Formula & Space group & System & Method & Lowest Γ-point phonon frequency excluding acoustic modes (imaginary reported as negative) [cm⁻¹] \\
\hline
PtAgCuAl & Pmmm & - & SevenNet-l3i5 (machine-learned potential) & 79.92 \\
InNa7O4 & Cmmm & - & MACE-MPA-0 (machine-learned potential) & 60.43 \\
W3MoSe7Te & Cm & - & GFN1-xTB (tight binding) & 30.53 \\
LaY & P-6m2 & - & PET-MAD-S 1.6 (machine-learned potential) & 64.75 \\
ScNaSn & F-43m & - & PET-MAD-S 1.6 (machine-learned potential) & 109.7 \\
W3MoO12 & I4mm & - & PET-OMat-S (machine-learned potential) & -138.8 \\
Pb$_{3}$Se$_{2}$Te & P$\bar{3}$m1 & (0001) biaxial strain, ε$_{∥}$ = +1.5%, ε$_{⊥}$ = 0 & DFT (PBEsol) & 27.12 \\
SnSe & Cmcm & uniaxially strained by -1% along [100] & rVV10 & -57.91 \\
In$_{5}$GaAs$_{6}$ & P$\bar{4}$m2 & at 1 GPa & DFT (r2SCAN) & 40.49 \\
Ga$_{2}$Al$_{3}$N$_{4}$As & Imm2 & - & MACE-MPA-0 (machine-learned potential) & 87.09 \\
SnZnTe$_{2}$ & - & 2D slab, under an in-plane biaxial strain of -1.5% & PET-MAD-S 1.6 (machine-learned potential) & 27.19 \\
Cu$_{2}$HgCl$_{4}$ & I$\bar{4}$2m & - & DFT (PBEsol) & 30.02 \\